Calculated properties

slab model of the antipolar orthorhombic Pbca HfO₂ (001) surface (free-standing, 6 cation layers), hkl in the 10.0 × 5.2 × 5.0 Å cell setting, O → 2 F substitution at a coverage of 2 per 52 Å² on each surface by one-shot HSE06 on r²SCAN+rVV10 orbitals and geometries (remark: this method missed its lab check; the k-mesh can miss a band edge) → mean bulk-based ionization potential (IP) of the top and bottom surfaces 9.91 eV
m-ZrO₂ (-101) slab in vacuum (P21/c, 8 cation layers), 1×2 surface cell, no adsorbates by one-shot HSE06 on r²SCAN+rVV10 orbitals and geometries (remark: this method missed its lab check; the k-mesh can miss a band edge) → mean bulk-based ionization potential (IP) of the top and bottom surfaces 7.41 eV
slab model of the orthorhombic Pbcn Hf₀.₅Zr₀.₅O₂ (001) surface (free-standing, 8 cation layers), indexing cell: 5.0 × 5.7 × 5.2 Å, cation order: alternating Hf/Zr planes, adsorbates: none by HSE06 on r²SCAN+rVV10 geometries (remark: not checked against measurements; the k-mesh can miss a band edge) → VBM depth below the mean vacuum level of the two faces 7.56 eV, χ (mean of both faces) 2.43 eV, calculated VBM–CBM gap (counting any surface states) 5.14 eV